Calculated properties

trigonal Hf$_2$N (P$\bar{3}$m1, no. 164) was studied in DFT (r2SCAN), where its unscreened plasma frequency equals 4.2 eV, its root-mean-square Fermi velocity equals 0.39 ×10⁶ m/s, its logarithmic moment ω$_{ln}$ of the Eliashberg function equals 18 meV, its ħω̄_2 equals 27 meV, its λ⟨ω²⟩ equals 430 meV² and its phonon energy at 50% of the integrated e-ph coupling strength λ equals 15 meV. orthorhombic TiP$_2$ (Pnma, no. 62) was studied in DFT (r2SCAN), where its unscreened plasma frequency equals 2.2 eV, its root-mean-square Fermi velocity equals 0.37 ×10⁶ m/s, its logarithmic moment ω$_{ln}$ of the Eliashberg function equals 29 meV, its ħω̄_2 equals 33 meV, its λ⟨ω²⟩ equals 260 meV² and its phonon energy at 50% of the integrated e-ph coupling strength λ equals 32 meV.